DFT results

Task: estimate the r²SCAN+rVV10 result for a wurtzite GaN(0001) film sandwiched between N-terminated VN(111) electrodes under short-circuit conditions (abrupt monodomain MFM stack, film of 8 cation layers, rs-VN strained to its lattice, layers numbered from tail to head of P) (remark: not checked against measurements; an electrode reconstructed).
Answer: mean cation Bader charge in cation plane 7 1.62 e and mean cation Bader charge in cation plane 8 1.66 e

Q: What does r²SCAN+rVV10 give for an orthorhombic (Pca2_1) HfO$_2$(001) ferroelectric capacitor with Mo(110) electrodes at zero bias (8 cation planes thick, bcc Mo strained to fit the film, abrupt single-domain model, polarization counted from cubic fluorite, with 1 O added for each outermost cation at its top interface, polarized toward the top interface, planes counted from the interface that the polarization points away from) (remark: not checked against measurements)?
A: The mean cation Bader charge in cation plane 7 is 2.65 e and the mean cation Bader charge in cation plane 8 is 2.58 e.

Task: estimate the r²SCAN+rVV10 result for a wurtzite Zn$_{0.67}$Mg$_{0.33}$O(0001) film sandwiched between Si-terminated CoSi$_2$(111) electrodes under short-circuit conditions (8 cation planes thick, ordered alloy with zigzag chains of the rarer cation, fluorite-type CoSi2 strained to fit the film, single domain, planes counted from the interface that the polarization points away from) (remark: not checked against measurements; an electrode reconstructed; an interface reacted).
Answer: mean cation Bader charge in cation plane 7 1.40 e and mean cation Bader charge in cation plane 8 1.25 e

Q: What does r²SCAN+rVV10 give for a shorted capacitor of polar (Pca21) Hf0.5Zr0.5O2 (001) between ZrN(110) electrodes (8 cation planes thick, ordered alloy, rock-salt ZrN strained to fit the film, abrupt single-domain model, polarization counted from cubic fluorite, planes counted from the interface that the polarization points away from) (remark: not checked against measurements; the electrode is strained by up to 6.4%; an electrode reconstructed)?
A: The mean cation Bader charge in cation plane 7 is 2.63 e and the mean cation Bader charge in cation plane 8 is 2.44 e.